DD-PBE0 on HSE06 geometries gives N on Ga's site in wurtzite GaN (P63mc) (charge +1, spin 1/2, about C3v symmetry, nucleus: Ga with 4 N at 1.95 to 1.97 Å, 5.57 Å from the atom with the most spin) (remark: the isotropic part lacks core polarization) an isotropic ⁶⁹Ga hyperfine coupling a of -3.38 MHz and an axial ⁶⁹Ga hyperfine coupling b (A∥ = a + 2b) of 0.21 MHz.

DD-PBE0 on HSE06 geometries predicts that the point defect Os_Ga in InGaZnO4 (P2/m) (Ga and Zn ordered in rows, charge +3, spin 1, about Cs symmetry, nucleus: Ga with 4 O at 1.83 to 1.93 Å, 3.28 Å from the atom with the most spin) (remark: the isotropic part lacks core polarization) has an isotropic ⁶⁹Ga hyperfine coupling a of 14.9 MHz and an axial ⁶⁹Ga hyperfine coupling b (A∥ = a + 2b) of 1.59 MHz.

r²SCAN on HSE06 geometries predicts that N on O's site next to a vacancy of O in beta-Ga2O3 (C2/m) (charge 0, spin 1/2, on the O site with 3 Ga at a mean 1.91 Å and the O site with 4 Ga at a mean 2.01 Å, about Cs symmetry, nucleus: Ga with 3 O at 1.85 to 1.88 Å, with the most spin) (remark: this charge is never the stable one; the isotropic part lacks core polarization; in a test radical the isotropic part was over 25% off the all-electron value) has an isotropic ⁶⁹Ga hyperfine coupling a of 2571 MHz and an axial ⁶⁹Ga hyperfine coupling b (A∥ = a + 2b) of 77.8 MHz.